r²SCAN+rVV10 run on La6RhSe5 (space group C2/m) finished: Bader volume averaged over La sites = 23.2 Å^3, Bader volume averaged over Rh sites = 33.6 Å^3, Bader volume averaged over Se sites = 32.7 Å^3
DFT (r2SCAN) run on La3Ir2 (space group P-3m1) finished: Bader volume averaged over La sites = 23.8 Å^3, Bader volume averaged over Ir sites = 33.9 Å^3
r²SCAN+rVV10 run on C20H17NO (space group P-1) finished: Bader volume averaged over C sites = 10.5 Å^3, Bader volume averaged over H sites = 6.4 Å^3, Bader volume averaged over O sites = 17.7 Å^3, Bader volume averaged over N sites = 14.4 Å^3
DFT (r2SCAN) run on CoInSn (space group Fddd) finished: Bader volume averaged over Co sites = 14.1 Å^3, Bader volume averaged over In sites = 19.4 Å^3, Bader volume averaged over Sn sites = 21.4 Å^3
DFT (r2SCAN) run on Nb2Fe3Ga (space group P63/mmc) finished: Bader volume averaged over Nb sites = 15.1 Å^3, Bader volume averaged over Fe sites = 13.0 Å^3, Bader volume averaged over Ga sites = 14.2 Å^3
DFT (r2SCAN) run on ZrIrPdZn (space group I-4m2) finished: Bader volume averaged over Zr sites = 12.2 Å^3, Bader volume averaged over Ir sites = 21.4 Å^3, Bader volume averaged over Pd sites = 17.5 Å^3, Bader volume averaged over Zn sites = 12.2 Å^3
DFT (r2SCAN) run on Ti4Fe3Ni (space group Pmmm) finished: Bader volume averaged over Ti sites = 9.9 Å^3, Bader volume averaged over Fe sites = 16.5 Å^3, Bader volume averaged over Ni sites = 16.6 Å^3
DFT (r2SCAN) run on FeMo3S4 (space group P-1) finished: Bader volume averaged over Fe sites = 12.0 Å^3, Bader volume averaged over Mo sites = 13.2 Å^3, Bader volume averaged over S sites = 21.1 Å^3
r²SCAN+U run on K2LiPuBr6 (space group P21/c) finished: Bader volume averaged over K sites = 22.5 Å^3, Bader volume averaged over Li sites = 4.2 Å^3, Bader volume averaged over Pu sites = 21.3 Å^3, Bader volume averaged over Br sites = 41.8 Å^3
r²SCAN+rVV10 run on Cu2Sb (space group C2/m) finished: Bader volume averaged over Cu sites = 13.0 Å^3, Bader volume averaged over Sb sites = 24.3 Å^3
DFT (r2SCAN) run on CoNi2Pt9 (space group P4/mmm) finished: Bader volume averaged over Co sites = 9.6 Å^3, Bader volume averaged over Ni sites = 9.9 Å^3, Bader volume averaged over Pt sites = 15.9 Å^3
r²SCAN+rVV10 run on Ba3TaAs4 (space group Pnma) finished: Bader volume averaged over Ba sites = 28.7 Å^3, Bader volume averaged over Ta sites = 18.7 Å^3, Bader volume averaged over As sites = 36.2 Å^3
DFT (r2SCAN) run on Rb3GaO3 (space group C2/m) finished: Bader volume averaged over Rb sites = 25.3 Å^3, Bader volume averaged over Ga sites = 9.8 Å^3, Bader volume averaged over O sites = 18.2 Å^3
DFT (r2SCAN) run on YNiP (space group P-6m2) finished: Bader volume averaged over Y sites = 14.4 Å^3, Bader volume averaged over Ni sites = 15.3 Å^3, Bader volume averaged over P sites = 20.8 Å^3
DFT (r2SCAN) run on CeCrS3 (space group Pnma) finished: Bader volume averaged over Ce sites = 19.0 Å^3, Bader volume averaged over Cr sites = 9.8 Å^3, Bader volume averaged over S sites = 22.7 Å^3
DFT (r2SCAN) run on Li2SrAg2Sb2 (space group R-3m) finished: Bader volume averaged over Li sites = 3.9 Å^3, Bader volume averaged over Sr sites = 20.9 Å^3, Bader volume averaged over Ag sites = 26.2 Å^3, Bader volume averaged over Sb sites = 40.8 Å^3
DFT (r2SCAN) run on MgCo2IrC (space group P4/mmm) finished: Bader volume averaged over Mg sites = 5.2 Å^3, Bader volume averaged over Co sites = 12.8 Å^3, Bader volume averaged over Ir sites = 20.6 Å^3, Bader volume averaged over C sites = 7.9 Å^3
DFT (r2SCAN) run on Mg2Pd5Sn (space group Pbam) finished: Bader volume averaged over Mg sites = 5.5 Å^3, Bader volume averaged over Pd sites = 19.7 Å^3, Bader volume averaged over Sn sites = 17.3 Å^3
DFT (r2SCAN) run on Sr11Ru4O24 (space group I41/a) finished: Bader volume averaged over Sr sites = 16.0 Å^3, Bader volume averaged over Ru sites = 9.0 Å^3, Bader volume averaged over O sites = 13.8 Å^3
DFT (r2SCAN) run on Pt2Cu3Zn8 (space group C2/m) finished: Bader volume averaged over Pt sites = 21.4 Å^3, Bader volume averaged over Cu sites = 13.1 Å^3, Bader volume averaged over Zn sites = 13.7 Å^3
DFT (r2SCAN) run on Ho11In6Si4 (space group I4/mmm) finished: Bader volume averaged over Ho sites = 18.5 Å^3, Bader volume averaged over In sites = 31.6 Å^3, Bader volume averaged over Si sites = 31.9 Å^3
DFT (r2SCAN) run on Sr4Al5Ge6 (space group Cmc21) finished: Bader volume averaged over Sr sites = 19.3 Å^3, Bader volume averaged over Al sites = 13.2 Å^3, Bader volume averaged over Ge sites = 35.6 Å^3
r²SCAN+rVV10 run on C16H17NO4 (space group P21) finished: Bader volume averaged over C sites = 9.7 Å^3, Bader volume averaged over H sites = 5.4 Å^3, Bader volume averaged over O sites = 17.7 Å^3, Bader volume averaged over N sites = 13.0 Å^3
r²SCAN+rVV10 run on V2TeSe3 (space group P-6m2) finished: Bader volume averaged over V sites = 10.3 Å^3, Bader volume averaged over Te sites = 30.3 Å^3, Bader volume averaged over Se sites = 26.8 Å^3